Calculated properties

With DD-PBE0 on HSE06 geometries, we obtain for a complex of a substitutional strontium impurity at the hafnium site and a hydrogen interstitial defect (Sr_Hf–H_i) in monoclinic HfO2 (charge 0, spin 1/2, about C1 symmetry, nucleus: O with 1 O at 2.08 Å and 4 Hf at 2.18 to 2.44 Å, 2.08 Å from the atom with the most spin) (remark: this charge is never the stable one) a ¹⁷O A_iso of -78.8 MHz, a ¹⁷O anisotropic HFCC A_aniso (A∥ = A_iso + 2A_aniso) of -66.9 MHz, a ¹⁷O quadrupole coupling constant of -6.32 MHz and a Voronoi atomic spin population ρ of 0.409 electrons.
With r2SCAN on HSE06 geometries, we obtain for a complex of a substitutional aluminum impurity at the zirconium site and a substitutional tungsten impurity at the hafnium site (AlZr–WHf) in HfZrO4 (Pc, #7) (polar orthorhombic phase, Hf and Zr in alternate (001) planes, charge 0, spin 1/2, about C1 symmetry, nucleus: O with 1 W at 1.91 Å, 1 Hf at 2.23 Å and 1 Zr at 2.23 Å, 1.91 Å from the atom with the most spin) (remark: in a test radical the isotropic part was over 25% off the all-electron value) a ¹⁷O A_iso of -1.85 MHz and a ¹⁷O anisotropic HFCC A_aniso (A∥ = A_iso + 2A_aniso) of -5.61 MHz.
With DD-PBE0 on HSE06 geometries, we obtain for a complex of a substitutional fluorine impurity at the oxygen site and a substitutional titanium impurity at the hafnium site (FO–TiHf) in zircon-type HfSiO4 (charge 0, spin 1/2, about Cs symmetry, nucleus: O with 1 Si at 1.62 Å, 1 Ti at 2.01 Å and 1 Hf at 2.21 Å, 2.01 Å from the atom with the most spin) a ¹⁷O A_iso of 6.05 MHz, a ¹⁷O anisotropic HFCC A_aniso (A∥ = A_iso + 2A_aniso) of -1.48 MHz and a Voronoi atomic spin population ρ of 0.014 electrons.
With HSE06, we obtain for a substitutional iron impurity at the germanium site (FeGe) in rutile GeO2 (P42/mnm, #136) (charge 0, spin 1, about D2h symmetry, nucleus: O with 3 Ge at 1.87 to 1.91 Å, 3.45 Å from the atom with the most spin, mean of 4 alike) a ¹⁷O A_iso of -1.01 MHz, a ¹⁷O anisotropic HFCC A_aniso (A∥ = A_iso + 2A_aniso) of -0.38 MHz, a ¹⁷O quadrupole coupling constant of 7.96 MHz, an electric field gradient asymmetry parameter of 0.05, a Voronoi atomic spin population ρ of 0.001 electrons and an atomic p spin population ρp (PAW sphere) of 0.001 electrons.